Calculated properties

a Ge dangling bond (backed by three Ge) near the interface of GeO2 on Ge(110) (0.8 Å into the Ge from interface 2, total charge 0, reaction: Ge• + H2 → Ge-H + H) was studied in r2SCAN + harmonic transition-state theory (remark: one path at one site in one model; the released atom ends up bonded, not free; only H's modes are counted; no tunnelling; not checked against measurements), where its kinetic isotope effect on the forward rate, hydrogen over deuterium (at 125 °C) equals 4.9, its kinetic isotope effect on the forward rate, hydrogen over deuterium (at 400 °C) equals 2.8, its kinetic isotope effect on the reverse rate, hydrogen over deuterium (at 125 °C) equals 4.2 and its kinetic isotope effect on the reverse rate, hydrogen over deuterium (at 400 °C) equals 2.3.